DFT results

## am-Al2O3 with a surface OH concentration of 7.2 per nm², surface O atom (bonded to H and Al, and to Mo of the adsorbate; 0.5 Å below the adsorbate-free surface's top heavy atom) beside intact adsorbed MoCl5, coverage 0.90 per nm²
r²SCAN+rVV10 results
remark: one small patch, and a learned potential made the glass; the surface is metastable, as it has a lower form
bond length O-H: 0.97 Å
bond length O-Al: 1.91 Å
bond length O-Mo (to the adsorbate): 2.09 Å

## am-HfO2 with a surface OH concentration of 6.7 per nm², surface O atom (bonded to H and Hf, and to Ta of the adsorbate; donating an H bond to O; 1.7 Å below the adsorbate-free surface's top heavy atom) beside the adsorbed product of the step O-H* + TaCl5 → O-TaCl4* + HCl, coverage 0.84 per nm²
r²SCAN+rVV10 results
remark: one small patch, and a learned potential made the glass; the product may have lower forms
bond length O-H: 0.97 Å
bond length O-Hf: 2.16 Å
bond length O-Ta (to the adsorbate): 2.10 Å
hydrogen-bond length from H to its acceptor (donated to O): 2.24 Å

## hydroxylated wurtzite-phase ZnO(10-10) carrying 3.0 terminal and 3.0 bridging OH with 3.0 co-adsorbed H2O per nm², surface O atom (bonded to H and Zn, and to Zn of the adsorbate; accepting an H bond from O; 0.1 Å above the adsorbate-free surface's top heavy atom) beside the adsorbed product of the step O-H* + ZnEt2 → O-ZnEt* + C2H6, coverage 0.75 per nm²
r²SCAN+rVV10 results
remark: the product may have lower forms
bond length O-H: 0.96 Å
bond length O-Zn: 1.97 Å
bond length O-Zn (to the adsorbate): 2.02 Å
hydrogen-bond length from H to its acceptor (accepted from O): 1.86 Å